Computed values

Calculations on solid Ga(C3H9As)Cl3 (C3H9As has SMILES C[As](C)C) (molecular crystal, space group P21/m, 2 formula units per primitive cell) with PBE0-D4//rev-vdW-DF2 (remark: the same calculation in rev-vdW-DF2 missed its lab check on differences between like compounds; melting and decomposition are ignored; this method overstates metal-organics' vapor pressures, on average over tenfold) yield a log10 VP (Pa, 25 °C) of -4.3, a log10 VP (Pa, 100 °C) of -0.2, a log10 VP (Pa, 150 °C) of 1.8, a log10 VP (Pa, 200 °C) of 3.3 and a T_sub at a vapor pressure of 1 Torr of 434 K.

With rev-vdW-DF2//r2SCAN+rVV10, we obtain for the reaction Hf(OiPr)4 → Hf(OiPr)3* + OiPr* (Hf(OiPr)4 = tetraisopropoxohafnium) on wurtzite-structure (B4) CoO(0001) with 5.7 bridging OH per nm², standing in for the native oxide of cobalt (1.40 nm² of surface per supercell) (remark: r2SCAN+rVV10 missed its lab check on barriers; includes a rearrangement of the surface; the saddle may be that of another motion; this method nearly closes the oxide's gap) a transition-state energy relative to the adsorbed state of 0.86 eV.

With r2SCAN-D4/SMD//B3LYP-D4, we obtain for Si(CH3)(NH2)2(NHSiH3) + H2O → Si(OH)(CH3)(NH2)2 + SiH3(NH2) (in water) (undissociated solutes at 1 mol L⁻¹ in pure water, no explicit solvent molecules) (remark: checked against only a few measurements) a reaction free energy at 25 °C of -43.2 kJ/mol.

With LAK on r2SCAN geometries, we obtain for a Ga atom (bonded to 5 O at 1.92 to 2.06 Å) in amorphous multicomponent oxide with In, Ga and Zn cations in a mole ratio of 3:1:1 (melt-quench model no. 2, without defects) (remark: such values missed their lab check; a learned potential made the glass) a C_Q(⁷¹Ga) of 9.6 MHz.

Calculations on a periodic (100) heterostructure of rutile-structured TiO2 and HfO2 (2 and 1 cation planes in turn, stress-free, space group Pnn2, the ideal rutile cell's axes) with r2SCAN+rVV10 (remark: this method missed its lab check; the rutile cell can't hold a distortion that may lower it; the cell is polar, so this may be a frozen ferroelectric's response; undoped rutile TiO2 comes out much too soft) yield a soft TO mode frequency for E ∥ a of 183 cm^-1, a polar soft-mode frequency ωSM along b of 162 cm^-1, a soft phonon frequency for polarization along c of 110 cm^-1, a soft-mode share of the a-axis lattice permittivity of 0.62, a b-axis soft-mode contribution normalized to the b-axis ionic dielectric constant of 0.21 and a soft-mode fraction of the ionic dielectric constant along c of 0.21.

With HSE06 on r2SCAN geometries, we obtain for a Ga atom (bonded to 4 O at 1.85 to 1.90 Å) in amorphous In-Ga oxide (In:Ga = 1:1) (defect-free, quenched sample 1) (remark: such values missed their lab check; a learned potential made the glass) a C_Q(⁷¹Ga) of -15.8 MHz.

Calculations on acetic acid adsorbed on β-Si3N4(0001) with 6.0 OH and 6.0 NH per nm² (associative (non-dissociative) adsorption at 0.67 nm⁻²) with rev-vdW-DF2//r2SCAN+rVV10 (remark: not checked against measurements; the surface is metastable, as it has a lower form) yield an adsorption energy E_ads (negative = exothermic) of -0.73 eV.

With detailed balance with unit sticking on r2SCAN+rVV10//rev-vdW-DF2, we obtain for Ti(CH3)Cl3 on Al-terminated γ-TiAl(110) (remark: the same calculation in rev-vdW-DF2 missed its lab check on binding energies; the slab's lower magnetic state isn't used) a log10 of the desorption rate constant in s⁻¹ at 200 °C of -7.2, a log10 of the desorption rate constant in s⁻¹ at 300 °C of -2.7 and a log10 of the desorption rate constant in s⁻¹ at 400 °C of 0.4.

With RPBE//rev-vdW-DF2, we obtain for cyclo-CH2CH2CH2CHCH adsorbed on Ru(10-15) (remark: the same calculation in rev-vdW-DF2 missed its lab check) an E_ads (negative if bound) of -0.83 eV and an E_form using CH4 gas and H2 gas as references of 4.54 eV.

With DFT (LDA), we obtain for Hf0.5Zr0.5O2 (polar orthorhombic, Pca2_1) co-doped with Al on 6.25% and Ga on 6.25% of cation sites, with charge-compensating vacancies on 3.12% of the O sublattice (σ = 0, single SQS configuration, Hf14Zr14Al2Ga2O62) an average clamped static dielectric constant of 25.0, an ε11^S (static, a = long axis) of 20.4, a static dielectric constant along b at fixed strain of 25.2 and a static dielectric constant parallel to the polarization axis c at constant strain of 29.4.

Calculations on Hf-doped rutile TiO2 (1 Hf replacing Ti in 8 formula units) (P1 structure, (101) film constrained to the SnO2 lattice) with DFT-PBEsol (remark: not checked against measurements; for one orientation of the dopants) yield a minimum Γ-point optical phonon wavenumber (24-atom cell, without LO/TO splitting) of 67 cm^-1 and a max. optical phonon freq. at Γ (24-atom cell, no NAC) of 769 cm^-1.

With r2SCAN+rVV10//rev-vdW-DF2, we obtain for the reaction Pt(CH3)2(CO)2(g) + SiH4(g) → PtSi(s) + 2 CO(g) + 2 H2(g) + 2 CH3(g) (remark: this method missed its lab check, putting depositions too far uphill) a reaction energy (electronic) of 2.28 eV, a ΔG at 200 °C with each gas at 1 bar of -0.55 eV, a ΔG at 300 °C with each gas at 1 bar of -1.06 eV and a ΔG at 400 °C with each gas at 1 bar of -1.57 eV.

Calculations on the reaction NH2* + O* → NH* + OH* on Si-terminated TaSi2(10-12) with harmonic transition-state theory on optB88-vdW//rev-vdW-DF2 (remark: the same calculation in rev-vdW-DF2 missed its lab check on barriers; the surface itself rearranges; the barrier may be too low, as DFT didn't follow the whole path) yield a log₁₀(k1/s⁻¹), forward step, per site with θ = 1 for each adsorbed reactant, T = 200 °C of 1.4, a log₁₀(k1/s⁻¹), forward step, per site with θ = 1 for each adsorbed reactant, T = 300 °C of 3.4, a log₁₀(k1/s⁻¹), forward step, per site with θ = 1 for each adsorbed reactant, T = 400 °C of 4.8 and a log10 of the reverse rate constant in s⁻¹ at 300 °C, per site at unit coverages of 7.5.

Calculations on Si2H6 on MnP-type RhSi(011), Si-terminated, in the b < a < c axis setting with rev-vdW-DF2 (remark: this method missed its lab check; some starts fell apart, so it may be short-lived) yield an E_ads (negative if bound) of -0.86 eV and an E_form using SiH4 gas and H2 gas as references of -0.75 eV.

Calculations on tetraisopropoxohafnium adsorbed on a full inhibitor layer of acetylacetone (enol) (bound by Hacac → C5H7O2* + ½ H2; 2.7 per nm²) on bare W(110) surface (1.48 nm² of surface per supercell) with r2SCAN+rVV10 yield a nearest molecule-to-inhibitor H-H distance of 2.21 Å, a height of the precursor's Hf relative to the undisturbed layer's topmost non-H atom of 3.3 Å and a Bader net charge of the adsorbate of 0.00 e.

Calculations on a lanthanum dopant on a germanium site in zincblende Ge0.5Si0.5 with DD-RSH-CAM (remark: this method missed its lab check) yield a highest stable charge state of 1 e and a lowest thermodynamically stable charge state of -1 e.

Calculations on the gas-phase reaction Si(OCH3)3(CH2CH2CH3) + cyclo[OSiH2OSiH2OSiH2] → Si(OCH3)2(CH2CH2CH3)(OSiH2OSiH2OSiH2OCH3) (second reactant: a molecular model of a siloxane ring of three Si; surface modeled: silica) with ωB97X-D3(BJ) yield a bond length r(Si–O) (reactant 1, reacting bond) of 1.64 Å, a Mayer bond order of the reacting Si-O bond in the first reactant of 1.21, a Hirshfeld partial charge on the Si atom of the first reactant of 0.51 e, a second reactant's reacting Si–O bond length of 1.64 Å, a Mayer's bond order for the reacting silicon-oxygen bond in the second-listed reactant of 1.11 and a net atomic charge of the reacting Si in reactant 2 by Hirshfeld partitioning of 0.51 e.

Calculations on a free-standing (010) film of 4 cation layers cut from polar orthorhombic (Pca21) HfO2 (polar axis c, with 2 H2O taken up on each face per 26 Å² cell) with r2SCAN+rVV10 (remark: this method missed its lab check) yield a surface formation energy (mean of both faces, relative to the crystal and free H2O at 0 K) of -0.14 J/m² and an integral adsorption energy per H2O, starting from the uncovered film (negative for exothermic uptake) of -2.017 eV.

Calculations on the reaction C4H10O3P* → C4H9* + HO3P* at a full inhibitor layer of butylphosphonic acid (bound by BuPO3H2 → PC4H10O3* + H*; 3.8 per nm²) on bare C54-TiSi2(001) (1.57 nm² cell) with transition-state theory on rev-vdW-DF2//r2SCAN+rVV10 (remark: r2SCAN+rVV10 missed its lab check on layers' densities and losses; the slab has a lower form; with estimated vibrations) yield a log10(kf/s⁻¹) at 250 °C of -13.4.

Calculations on the gas-phase reaction Ti(C5Me5)(OMe)3 + H2 → Ti(C5Me5)H(OMe)2 + MeOH with r2SCAN-D4//PBE0-D3(BJ) (remark: not checked against measurements; the saddle lies below the separated products) yield an enthalpy of activation, ΔH‡, at T = 298 K for a single step, with separated reactants as the zero of enthalpy of 121.3 kJ/mol.

With DD-RSH-CAM, we obtain for argon in an interstitial position in ordered Ge0.25Si0.75 in P-4m2 (ordered phase of the alloy) (remark: a lower state may be missing; this method missed its lab check) a sole stable charge state of 0.00 e.

With harmonic transition-state theory on rev-vdW-DF2, we obtain for the CH3CH(CH3)O* + NH3* → CH3CH(CH3)OH* + NH2* step on the (100) surface of TiN with mixed N/Ti termination (remark: this method missed its lab check on barriers; the saddle has no imaginary mode on a rigid slab) a log₁₀(k1/s⁻¹), forward step, per site with θ = 1 for each adsorbed reactant, T = 200 °C of 2.5, a log₁₀(k1/s⁻¹), forward step, per site with θ = 1 for each adsorbed reactant, T = 300 °C of 4.4 and a log₁₀(k1/s⁻¹), forward step, per site with θ = 1 for each adsorbed reactant, T = 400 °C of 5.8.

With HISS, we obtain for a ruthenium dopant on a zirconium site in monoclinic ZrO2 in P21/c (μ_tot(q = -2) = 0 μB, μ_tot(q = -3) = 1 μB) (remark: a lower electronic state was found; one charge is never the lowest (negative U); the host also self-traps holes; such values missed their lab check) an Eem for hole capture at q = -3 (vertical, if radiative) of 3.24 eV.

With B3LYP-D4/C-PCM, we obtain for the fourth intermediate in the aqueous cleavage of the Si-N bond of Si(NH2)3-NHSi(OH)3 (a cluster model of silicon nitride) by water (helped by H3PO4) (3 further explicit waters, etchant at 1 mol/L, associative path; at this point: adduct) a Si–N(leaving group) distance of 1.769 Å.